Simulation summary

* rhombohedral NiCo [R-3m, #166]: DFT (r2SCAN) Co 3d orbital occupancy per atom 7.7, centre of gravity of the occupied Co 3d states with respect to the Fermi energy -2.88 eV, Ni 3d orbital occupancy per atom 8.8, centre of gravity of the occupied Ni 3d states with respect to the Fermi energy -2.41 eV
* InSnBr2F [P21/m]: r²SCAN + spin-orbit coupling spin-splitting energy ΔE (VB) 0.00 meV, α (VB spin splitting) 0.00 eV Å, CB spin splitting 0.00 meV, CB spin-splitting coefficient α 0.00 eV Å
* LaMn6As4 [P-6m2]: DFT (r2SCAN) electric field gradient (EFG) V_zz at lanthanum nuclei -6.66 ×10²¹ V/m², La quadrupolar asymmetry parameter η_Q 0.01, absolute value of eQV_zz/h at the lanthanum nucleus 33.2 MHz, maximum lanthanum nuclear quadrupole resonance (NQR) frequency 7.11 MHz
* Ti4CrAl3 [P4/mmm]: DFT (r2SCAN) shortest Ti–Cr bond length 2.58 Å, shortest Ti–Al bond length 2.78 Å
* tetragonal tetrathallium mercury hexaiodide [P4/mnc, #128]: r²SCAN+rVV10 heat of formation -0.64 eV atom⁻¹
* orthorhombic V4Si2N [Pbam, #55]: DFT (r2SCAN) magnetic moment per atom 0.04 μB/atom
* rhombohedral ordered Sr0.5Ca0.5Te0.5Se0.5 [R3m, #160]: r²SCAN+rVV10 Pugh's ratio B/G 1.53, longitudinal elastic wave velocity (v_l) 4.29 km/s, shear wave velocity 2.54 km/s, average sound speed v_avg 2.81 km/s, Debye temperature 266 K, glass limit of κ_lat 0.53 W/(m K)
* FrAlPo2 [C2/c]: r²SCAN+rVV10 ΔE_hull 0.0 meV/atom, density ρ 6.42 g/cm³, ΔE_f with SOC -0.645 eV atom⁻¹
* tetragonal VNbO4 [I41md, #109]: r²SCAN+U band gap pressure coefficient -11.5 meV/GPa, theoretical bandgap volume deformation potential α_V 2.56 eV, theoretical dE_g^dir/d ln V 2.44 eV, normalized volume derivative of the magnetic moment, (V/M)(dM/dV) 0.13, K 222 GPa
* BiGaSnO5 [C2/c]: DFT (r2SCAN) Bi 6s orbital occupancy per atom 1.9, barycentre of the filled part of the Bi 6s band referenced to the valence band edge E_v -8.37 eV, Bi 6p orbital occupancy per atom 1.2, barycentre of the filled part of the Bi 6p band referenced to the valence band edge E_v -3.46 eV, Ga 4s orbital occupancy per atom 0.5, barycentre of the filled part of the Ga 4s band referenced to the valence band edge E_v -5.61 eV
* tetragonal Pt2Pd2Sr2P3 [I-4m2, #119]: DFT (r2SCAN) reflectance trough wavelength 480 nm, dip reflectivity R_dip 38 %
* orthorhombic MnWHf [Imma, #74]: DFT (r2SCAN) incompressibility 183 GPa